{"formula": "silicon", "case": "Mn_i center, spin magnetic moments of 5 and 4 μB in charge states +2 and +1, respectively", "xc": "HISS", "remark": "this method missed its lab check", "transition level above valence band (+2/+1) [eV]": 0.61, "transition level below conduction band (+2/+1) [eV]": 0.81, "expt.": "Si (Fd-3m): defect level above the valence band 0.25 eV (for Mn, double donor (+/++), interstitial), defect level above the valence band 0.25 eV (for Mn, double donor +/++, interstitial)"}
{"formula": "2H-molybdenum diselenide", "case": "B_Mo center", "xc": "G₀W₀@r²SCAN + r²SCAN+rVV10 relaxation energies", "remark": "a lower state may be missing; not converged with the cell's size; not checked against measurements", "transition level above valence band (0/-1) [eV]": 0.58}
{"formula": "β-silicon nitride", "case": "Y_Si center, spin magnetic moments of 1 and 0 μB in charge states 0 and -1, respectively", "xc": "hybrid DFT (HSE06)", "transition level above valence band (0/-1) [eV]": 0.64, "transition level below conduction band (0/-1) [eV]": 5.13}
{"formula": "4H-silicon carbide", "case": "O_C–O_C center, most favourable atomic arrangement for each defect charge", "xc": "hybrid DFT (HSE06)", "remark": "not checked against measurements", "transition level above valence band (+2/0) [eV]": 2.36, "pressure coefficient of the transition level's height above the valence band (+2/0) [meV/GPa]": 5, "pressure coefficient of the transition level's depth below the conduction band (+2/0) [meV/GPa]": -3}
{"formula": "O interstitial in 1:1:4 (In:Ga:Zn) amorphous In-Ga-Zn oxide", "case": "at a site where it rests at charge 0 as a peroxide ion, with O bonded to Zn at 2.02 Å, Zn at 2.06 Å, In at 2.62 Å, and O bonded to Zn at 2.03 Å, Zn at 2.05 Å, Zn at 2.10 Å", "xc": "hybrid DFT (HSE06)", "remark": "a learned potential made the glass; not checked against measurements, and a related check on crystals missed; one site in one model", "transition level above valence band (0/-2) [eV]": 1.68}
{"formula": "bixbyite yttrium(III) oxide", "case": "Pt_i center", "xc": "G₀W₀@r²SCAN + r²SCAN relaxation energies", "remark": "a lower state may be missing; spin-orbit coupling matters here, and is left out; less sure for a partly filled d or f shell; an unsure finite-size correction; a charge may not be stable; the host's gap may be too narrow; not converged with the cell's size; not checked against measurements", "transition level above valence band (+3/+2) [eV]": 1.59}
{"formula": "h-boron nitride", "sg": "P6_3/mmc", "case": "Pd_i center", "xc": "r²SCAN+rVV10 with HSE06 band edges", "remark": "a lower state may be missing; less sure for a partly filled d or f shell; a charge may not be stable; an unsure finite-size correction; the host's gap may be too narrow", "transition level above valence band (+2/+1) [eV]": 0.27, "transition level below conduction band (+2/+1) [eV]": 5.24}
{"formula": "ZnInGaO4", "sg": "R3m", "case": "Co on Ga's site", "xc": "r²SCAN with HSE06 band edges", "remark": "less sure for a partly filled d or f shell; the host's gap may be too narrow; this method missed its lab check", "transition level above valence band (+1/0) [eV]": 1.17, "transition level below conduction band (+1/0) [eV]": 1.85, "transition level above valence band (0/-1) [eV]": 2.48, "transition level below conduction band (0/-1) [eV]": 0.54}
{"formula": "HfO2", "sg": "Pca21", "case": "C on O's site, on the 4a site with 4 Hf + 3 O neighbours at a mean 2.33 Å", "xc": "G₀W₀@r²SCAN + r²SCAN relaxation energies", "remark": "an unsure finite-size correction; the host's gap may be too narrow; not converged with the cell's size; not checked against measurements", "transition level above valence band (+6/+4) [eV]": 2.21}
{"formula": "2H-MoTe2", "sg": "P63/mmc", "case": "interstitial Al", "xc": "HSE06 + a hydrogenic model with r²SCAN's band mass", "remark": "a lower state may be missing; may be too deep; this method missed its lab check", "transition level above valence band (+1/0) [eV]": 1.18, "transition level below conduction band (+1/0) [eV]": 0.03}
{"formula": "beta-gallia", "sg": "C2/m", "case": "H_i–V_O center, O site type: 3 × Ga at mean 1.91 Å, spin polarization 1 μB at q = +2 and 0 μB at q = +1, metastable minimum used for q = +2", "xc": "hybrid DFT (HSE06)", "remark": "one charge is never the lowest (negative U); the pair isn't bound at some charges", "transition level above valence band (+2/+1) [eV]": 0.03, "transition level below conduction band (+2/+1) [eV]": 4.18}
{"formula": "a vacancy of S beside a vacancy of S in the same plane in free-standing monolayer MoSSe (Janus 2H)", "xc": "r²SCAN+rVV10", "remark": "such values missed their lab check", "transition level above valence band (-1/-2) [eV]": 2.26, "transition level below conduction band (-1/-2) [eV]": -0.59, "transition level relative to the vacuum level (-1/-2) [eV]": -3.62}
{"formula": "gallium(III) nitride", "case": "Re_Ga center, spin magnetic moments of 1 and 2 μB in charge states +3 and +2, respectively", "xc": "DD-r²SCAN", "transition level above valence band (+3/+2) [eV]": 0.58, "transition level below conduction band (+3/+2) [eV]": 3.11}
{"formula": "an adatom of Hf on free-standing monolayer InSe", "xc": "dielectric-dependent range-separated hybrid r²SCAN", "remark": "the same atoms are lower as another defect; such values missed their lab check", "transition level above valence band (+1/0) [eV]": 1.21, "transition level below conduction band (+1/0) [eV]": 1.97, "transition level relative to the vacuum level (+1/0) [eV]": -5.73}
{"formula": "diamond (carbon)", "case": "Os_C center, spin magnetic moments of 0 and 1 μB in charge states 0 and -1, respectively", "xc": "DFT (r2SCAN)", "remark": "one charge would lose its carrier to a band; this method missed its lab check", "transition level above valence band (0/-1) [eV]": 4.54, "transition level below conduction band (0/-1) [eV]": -0.18}
{"formula": "B-tantalum(V) oxide", "sg": "C2/c", "case": "W_i center", "xc": "G₀W₀@r²SCAN + r²SCAN relaxation energies", "remark": "a lower state may be missing; spin-orbit coupling matters here, and is left out; less sure for a partly filled d or f shell; a charge may not be stable; the host's gap is unsure; not converged with the cell's size; not checked against measurements", "transition level above valence band (+2/+1) [eV]": 3.48, "transition level above valence band (+1/0) [eV]": 3.66}
{"formula": "interstitial Se inside the layer in free-standing monolayer WSe2 (2H) under 2% biaxial tension", "xc": "dielectric-dependent range-separated hybrid r²SCAN", "remark": "the same atoms are lower as another defect; such values missed their lab check", "transition level above valence band (+1/0) [eV]": 0.89, "transition level below conduction band (+1/0) [eV]": 1.40, "transition level relative to the vacuum level (+1/0) [eV]": -4.96, "transition level above valence band (0/-1) [eV]": 2.08, "transition level below conduction band (0/-1) [eV]": 0.21, "transition level relative to the vacuum level (0/-1) [eV]": -3.77}
{"formula": "Mg_Si point defect in suspended monolayer MoSi2N4", "xc": "r²SCAN+rVV10", "remark": "such values missed their lab check", "transition level above valence band (0/-1) [eV]": 0.42, "transition level below conduction band (0/-1) [eV]": 1.48, "transition level relative to the vacuum level (0/-1) [eV]": -5.05}
{"formula": "rhombohedral PZT 50/50", "sg": "R3m", "case": "S_O center, occupying the 9b position, with site-to-neighbor distances to 1 Ti and 1 Zr averaging 2.05 Å", "xc": "DD-RSH-CAM", "remark": "an unsure finite-size correction", "transition level above valence band (+6/0) [eV]": 1.56, "transition level below conduction band (+6/0) [eV]": 2.83}
{"formula": "zircon-type hafnium orthosilicate", "case": "Mo_i center", "xc": "r²SCAN with HSE06 band edges", "remark": "a lower state may be missing; less sure for a partly filled d or f shell; the host's gap may be too narrow", "transition level above valence band (-2/-4) [eV]": 6.29, "transition level below conduction band (-2/-4) [eV]": 0.95}
{"formula": "In adatom on a freestanding 1T-phase SnS2 monolayer", "xc": "dielectric-dependent range-separated hybrid r²SCAN", "remark": "the defect holds the carrier little better than the perfect sheet does; such values missed their lab check", "transition level above valence band (+2/+1) [eV]": 0.23, "transition level below conduction band (+2/+1) [eV]": 3.36, "transition level relative to the vacuum level (+2/+1) [eV]": -7.80}
{"formula": "rutile titania", "case": "Al_i center", "xc": "hybrid DFT (HSE06)", "remark": "a lower state may be missing; the host's gap is unsure; this method missed its lab check", "transition level above valence band (+3/+2) [eV]": 3.13, "transition level below conduction band (+3/+2) [eV]": 0.27}
{"formula": "monoclinic GaAl7N8", "sg": "Cm", "case": "Co_i center, alloy with an ordered atomic arrangement", "xc": "hybrid DFT (HSE06)", "remark": "a lower state may be missing; less sure for a partly filled d or f shell; the host's gap may be too narrow; this method missed its lab check", "transition level above valence band (+2/+1) [eV]": 1.29, "transition level below conduction band (+2/+1) [eV]": 3.94, "transition level above valence band (+1/0) [eV]": 4.13, "transition level below conduction band (+1/0) [eV]": 1.10, "transition level above valence band (0/-1) [eV]": 4.56, "transition level below conduction band (0/-1) [eV]": 0.67}
{"formula": "cubic scandium(III) oxide", "case": "Cr_i center", "xc": "r²SCAN with HSE06 band edges", "remark": "a lower state may be missing; less sure for a partly filled d or f shell; a charge may not be stable; an unsure finite-size correction; the carriers may be the host's own; the host's gap may be too narrow", "transition level above valence band (+5/+4) [eV]": 0.24, "transition level below conduction band (+5/+4) [eV]": 5.45}
{"formula": "Ta3N5", "sg": "Cmcm", "case": "F on N's site, on the 8f site with 3 Ta neighbours at a mean 2.01 Å", "xc": "DD-RSH-CAM + a hydrogenic model with r²SCAN's band mass", "transition level above valence band (+2/+1) [eV]": 2.29, "transition level below conduction band (+2/+1) [eV]": 0.01, "transition level above valence band (+1/0) [eV]": 2.30, "transition level below conduction band (+1/0) [eV]": 0.00}
{"formula": "zincblende GeSi", "case": "Ta_i center", "xc": "DD-RSH-CAM", "remark": "a lower state may be missing; spin-orbit coupling matters here, and is left out; less sure for a partly filled d or f shell; this method missed its lab check", "transition level above valence band (+1/0) [eV]": 0.45, "transition level below conduction band (+1/0) [eV]": 0.56, "transition level above valence band (0/-1) [eV]": 0.88, "transition level below conduction band (0/-1) [eV]": 0.13}
{"formula": "wurtzite cadmium(II) sulfide", "case": "Ru_i center", "xc": "r²SCAN+rVV10 with HSE06 band edges", "remark": "a lower state may be missing; less sure for a partly filled d or f shell", "transition level above valence band (+2/+1) [eV]": 1.30, "transition level below conduction band (+2/+1) [eV]": 0.93, "transition level above valence band (+1/0) [eV]": 1.75, "transition level below conduction band (+1/0) [eV]": 0.48}
{"formula": "rutile MgF2", "sg": "P42/mnm", "case": "interstitial Si", "xc": "hybrid DFT (HSE06)", "remark": "a lower state may be missing; the host's gap may be too narrow; this method missed its lab check", "transition level above valence band (+4/+2) [eV]": 4.54, "transition level below conduction band (+4/+2) [eV]": 4.92, "transition level above valence band (+2/+1) [eV]": 6.60, "transition level below conduction band (+2/+1) [eV]": 2.87, "transition level above valence band (+1/0) [eV]": 6.93, "transition level below conduction band (+1/0) [eV]": 2.53}
{"formula": "adatom of Se on free-standing puckered monolayer SnSe", "xc": "dielectric-dependent range-separated hybrid r²SCAN", "remark": "one charge is never the lowest in HSE06 (negative U); such values missed their lab check", "transition level above valence band (0/-1) [eV]": 1.41, "transition level below conduction band (0/-1) [eV]": 0.78, "transition level relative to the vacuum level (0/-1) [eV]": -3.67, "transition level above valence band (-1/-2) [eV]": 1.36, "transition level below conduction band (-1/-2) [eV]": 0.83, "transition level relative to the vacuum level (-1/-2) [eV]": -3.72}
{"formula": "monoclinic ZrO2", "sg": "P21/c", "case": "Ru on Zr's site", "xc": "DD-RSH-CAM", "remark": "not converged with the cell's size; less sure for a partly filled d or f shell; a charge may not be stable; the carriers may be the host's own", "transition level above valence band (+4/+3) [eV]": 0.21, "transition level below conduction band (+4/+3) [eV]": 6.08}
{"formula": "corundum (aluminium oxide)", "case": "Fe_Al center, spin magnetic moments of 4 and 3 μB in charge states -1 and -2, respectively", "xc": "HISS", "remark": "this method missed its lab check", "transition level above valence band (-1/-2) [eV]": 8.20, "transition level below conduction band (-1/-2) [eV]": 1.24}
{"formula": "monoclinic As2Se3", "sg": "P21/c", "case": "interstitial Ta", "xc": "hybrid DFT (HSE06)", "remark": "a lower state may be missing; spin-orbit coupling matters here, and is left out; less sure for a partly filled d or f shell; a charge may not be stable; this method missed its lab check", "transition level above valence band (+4/+1) [eV]": 0.30, "transition level below conduction band (+4/+1) [eV]": 1.76}